PET-OMat-S (machine-learned potential) predicts that tetragonal MgMoCu2 (space group P4/mmm, #123) has a lowest ω_opt(Γ) (< 0 if imaginary) of 134.5 cm-1.
PET-OMAD-S (machine-learned potential) gives monoclinic CaPbS2 (space group C2/m, #12) a lowest ω_opt(Γ) (< 0 if imaginary) of 40.90 cm-1.